DFT results

Ti4Ni3PtGe4 (P-43m) was studied in HSE06, where its K0 equals 166 GPa.
Within SevenNet-l3i5 (machine-learned potential), a (110)-oriented TiNbMoZn surface (P4mm) (9.2 Å thick) is found to have a surface energy σ of 1.7 J/m^2.
Within r2SCAN, a (110)-oriented Mn3Au4 surface (I4/mmm) (4.7 Å thick) (remark: not the ground state) is found to have a surface energy σ of 0.9 J/m^2.
A neutral Mo vacancy in TaMoS4 (P-6m2) (24-atom cell, from the pure elements) was studied in PET-OMAD-S (machine-learned potential) (remark: doubtful: it includes the strain energy of another functional's geometry), where its E_form equals 6.6 eV.